Calculations on BaTiO$_{3}$ with the perovskite structure (coherently strained (110) film, biaxial ε$_{∥}$ = 0%, R3m symmetry, referred to pseudocubic axes with b ≥ a) with r²SCAN+rVV10 (remark: not checked against measurements; the cell is polar, so this may be a frozen ferroelectric's response) yield a point-charge polarization with formal ionic charges of 23.6 μC/cm2.

Calculations on the gas-phase dissociative ionization e⁻ + Sn(OH)(Me-amd) → Sn(Me-amd) + OH⁺ + 2 e⁻ (Me-amd: N,N'-dimethylacetamidinato) with B2GP-PLYP-D3(BJ)//ωB97X-D3(BJ) (remark: not checked against measurements) yield a thermodynamic threshold energy at 0 K of 16.84 eV.

With r²SCAN, we obtain for a Zn atom (bonded to 5 O; to 4 O without the defect; 2.89 Å from the defect) at interstitial H (charge +1; as a hydroxyl; nearest metals Ga at 2.5 Å, Zn at 2.5 Å, Zn at 2.9 Å, In at 3.1 Å and In at 3.4 Å) in InGaZnO$_{4}$ (amorphous, low density, 5.24 g/cm³) (remark: not checked against measurements; a learned potential made the glass; without the cell's charged background, about 0.2 eV higher per unit of positive charge; with the core hole its sign may differ) an initial-state Zn 1s core-level shift (CLS) from the mean Zn binding energy in the defect-free film of -0.16 eV and an initial-state chemical shift of the Zn 1s XPS binding energy from the same atom's defect-free value of -0.12 eV.

Calculations on an O atom (bonded to 3 In; 3.95 Å from the defect) at an O vacancy holding two H (charge +2; as one H on metal and a hydroxyl; the missing O was bonded to 4 In; nearest metals In at 2.1 Å, In at 2.3 Å, In at 2.6 Å, In at 2.6 Å and In at 3.3 Å) in In-Ga-Zn oxide (amorphous, 4:2:3 metal atomic ratio) with r²SCAN (remark: such values missed their lab check; a learned potential made the glass) yield a ¹⁷O quadrupolar coupling constant C_Q of 2.69 MHz and a quadrupole asymmetry parameter η of 0.19.